Simulation summary

With r2SCAN+rVV10 on rev-vdW-DF2 geometries, we obtain for an ordered monolayer of the alkyne C6H10 (R-C≡CH → RCC* + ½ H2, R = butyl) on bare Ir(111) surface (5.24 molecules per nm², 1 per cell) (remark: not checked against measurements) a work function of the unfunctionalized surface of 5.64 eV.